* Si dangling bond back-bonded to three Si atoms near the HfO2/Si(001) interface, 0.7 Å into the Si from interface 2, the lower (001) face of Si against HfO2, total charge 0, reaction: Si• + H2S → Si-SH + H: r2SCAN+rVV10 (remark: one path at one site in one model; the released atom ends up bonded, not free; the reactants have a lower arrangement; not checked against measurements) energy difference between final and initial states, E_f − Ei -0.77 eV